GaN (space group P63mc) doped with 2.7×10²¹ cm⁻³ Hf (6.25% of the Ga sublattice), periodic array of neutral dopants, at the undoped r2SCAN lattice by r²SCAN (remark: the same calculation in HSE06 missed its lab check) -> change from spin-orbit coupling in the optical effective mass (undoped host with as many electrons in rigid bands) 0.0 %
Al-site Mg at the [1-10] symmetric tilt Σ3 (111) grain boundary in CsCl-type NiAl, one solute atom per 0.57 nm² by RPBE (remark: not checked against measurements; the fracture surfaces are metastable) -> Rice-Wang change in the work of separation per solute atom (negative if embrittling) (solute at its most stable site on either fracture surface) -0.66 eV
Mg1 Se4 Zn3 (P-43m), Sr dopant on a Mg site (Sr_Mg), an ordered alloy by r²SCAN with HSE06 band edges + a polaron self-interaction correction (remark: may be too deep; a charge may not be stable; the host's gap may be too narrow) -> transition level above valence band (+1/0) 0.06 eV, transition level below conduction band (+1/0) 2.58 eV
AlN(10-10) slab with each top Al terminated by a single NH2 and each top N by a single H, Sn atom (in C6H18N3Sn; bonded to 3 N, and to 2 N of the surface) of the adsorbed product of the step N-H* + Sn(NMe2)4 → N-Sn(NMe2)3* + HNMe2, coverage 1.08 per nm² by HSE06 ΔSCF on r²SCAN+rVV10 geometries (remark: its lab check passed, but had no case like this; its calibration, in a metal, may not carry over; the product may have lower forms) -> core-level Sn 3d5/2 binding energy (from the vacuum level of the adsorbate-free surface, calibrated to one measured line) 489.87 eV
an O vacancy near the interface of orthorhombic Hf0.5Zr0.5O2(100) on amorphous Al2O3, 0.1 Å into the orthorhombic Hf0.5Zr0.5O2 from interface 2, at a site bonded to 1 Al + 1 Hf + 1 Zr by HSE06 (remark: one site in one model) -> net spin moment (charge state +2) 0.00 μB, shortest distance across the vacancy, Al-Hf (charge state +2) 3.53 Å
monoclinic ZrO2, Mg–Ta defect pair (Mg_Zr–Ta_Zr), charge -2, spin 1/2, about C1 symmetry, nucleus: Zr with 7 O at 2.06 to 2.28 Å, 3.45 Å from the atom with the most spin by r²SCAN on HSE06 geometries -> net spin on the atom (in its Voronoi cell) 0.017 electrons
interstitial O defect in the near-interface region of an amorphous HfO2/monolayer WSe2 stack, 0.2 Å into the monolayer WSe2 from interface 1, bonded to 1 Hf + 1 Se at charge 0, bonded to 3 Hf at charge -2 by HSE06+D3(BJ) (remark: one site in one model; one charge is only metastable; the defect moves or rebonds away from this site; its depth differs with its charge; this method missed its lab check) -> transition level above valence band of monolayer WSe2 (0/-2) -0.03 eV, transition level below conduction band of monolayer WSe2 (0/-2) 1.78 eV, transition level above valence band of amorphous HfO2 (0/-2) 2.33 eV, transition level below conduction band of amorphous HfO2 (0/-2) 3.22 eV, transition level above valence band of monolayer WSe2 (-1/-2) -1.22 eV, transition level below conduction band of monolayer WSe2 (-1/-2) 2.97 eV
beta-Ga2O3 (C2/m), F–Fe defect pair (F_O–Fe_Ga), charge +1, spin 5/2, on the O site with 3 Ga at a mean 1.91 Å and the Ga site with 6 O at a mean 2.00 Å, about C1 symmetry, nucleus: O with 2 Ga at 1.84 to 1.85 Å and 1 Fe at 1.93 Å, 1.93 Å from the atom with the most spin by r²SCAN on HSE06 geometries (remark: in a test radical the isotropic part was over 25% off the all-electron value) -> isotropic ¹⁷O hyperfine coupling a -17.5 MHz, axial ¹⁷O hyperfine coupling b (A∥ = a + 2b) 1.93 MHz